- Na3In2CoO6 (C2/m), (010) surface, 4.7 Å film: PBEsol surface energy 1.3 J/m²
- zinc-blende AlP (F-43m), (110) surface, 5.8 Å film: MS2 calculated smallest direct gap 0.746 eV; vs measured: bulk AlP (zincblende, F-43m): smallest direct gap = 3.62 eV (298 K)
- Ga3P2As (I-4m2), neutral gallium monovacancy (next to 4 P), 30-atom cell, chemical potentials of the pure elements: PBEsol (remark: doubtful: it includes the strain energy of another functional's geometry) formation energy 3.8 eV
- Mg3Zn2CdO6 (Pm): BLYP volume 13 Å³ per atom
- GeSe2 (germanium diselenide) (Fdd2): MACE-MPA-0 (machine-learned potential) formation energy -0.3 eV per atom; vs measured: GeSe2 (phase not stated): formation enthalpy = -93.2 kJ/mol, or -0.32198 eV/atom (298.15 K)
- defect chalcopyrite zinc indium selenide, tin-on-indium substitution (site 2 of 2), -1% (001) epitaxial strain, dopant fraction 1/10: r²SCAN (remark: doubtful: the moment doesn't fit the electron count, so bands are partly filled on this k-mesh) net spin moment of the cell 0.750 μB, largest spin moment on one atom 0.113 μB
- FeNbS4 (P-6m2), neutral hydrogen interstitial defect, 24-atom host supercell: rVV10 (remark: doubtful) net spin moment of the cell 6.12 μB
- sudburyite (palladium antimonide) (P63/mmc), neutral palladium monovacancy, 32-atom host supercell: r²SCAN density of states within about 0.4 eV of the Fermi level 0.428 states/eV per atom